Calculated properties

compound	symmetry	functional	result
triclinic C6H4P4N2F8	P-1	r2SCAN+D4	crystal lattice energy 105.7 kJ/mol
Sb2O3	Fd-3m	r2SCAN+rVV10	crystal lattice energy 228.5 kJ/mol
C6F8	P21/c	r2SCAN+D4	crystal lattice energy 58.8 kJ/mol
trigonal CS2O3F2	P3_121	r2SCAN+rVV10	crystal lattice energy 98.1 kJ/mol; lattice energy without the van der Waals correction 51.8 kJ/mol